compound & symmetry & theory & remark & min. optical phonon freq. at Γ (imag. as negative) [cm⁻¹] \\
\hline
orthorhombic intermetallic Ti$_2$MoSn & #40 & DFT-PBEsol & - & 87.01 \\
rhombohedral ScInO (scandium indium oxide) & #166 & SevenNet-0 (machine-learned potential) & doubtful: it relaxed to a cell whose proportions differ from the given one's by over 8% & 15.39 \\